With DFT-PBEsol, we obtain for the neutral cadmium vacancy (site 1 of 3) in Cd3Zn2S4Te in Imm2 (supercell of 30 atoms) a calculated largest energy gap near the Fermi level of 0.634 eV and a calculated electronic gap between occupied and empty levels of 0.634 eV.
Calculations on Si substituting for Ge in BaNiGe in Pnma (1 in 8) with DFT-r2SCAN yield a substitutional energy of 0.07 eV.
With DFT-r2SCAN, we obtain for Ga substituting for Sn in SnGeS2Se2 in P21/m (1 in 4) (remark: doubtful: the moment doesn't fit the electron count, so bands are partly filled on this k-mesh) a cell spin magnetic moment of 0.778 μ_B and a maximum local spin moment of 0.176 μ_B.
Calculations on Bi substituting for Sn in Na2CoSnO4 in P2/m (1 in 4) with evGW0@r2SCAN yield a calculated electronic gap between occupied and empty levels of 1.122 eV.
Calculations on a barium-for-lanthanum substitution in La2Pt3Ga4Al in P-4m2 (on 1 of 8 sublattice sites) with DFT-PBEsol yield a density of states within about 0.4 eV of the Fermi energy of 0.567 states/eV per atom.
With TM, we obtain for In5AlAs3Sb3 (110) in Amm2 (8.2 Å thick) a work function of 4.12 eV.
Calculations on a (110)-oriented film of Ir2CoZn (approx. thickness 8 Å, Ni instead of the outermost Co) with DFT-PBEsol yield a ⟨dNN⟩ of 2.489 Å, a thickness t measured between outermost atomic centres of 6.011 Å and a minimum distance d_min from a substitution site to any atom in the rest of the slab of 2.404 Å.
With HISS+SOC, we obtain for BaSrSi (100) in Pnma (4.2 Å thick) (remark: doubtful: it includes the strain energy of another functional's geometry) a surface energy per unit area of 0.47 J/m2.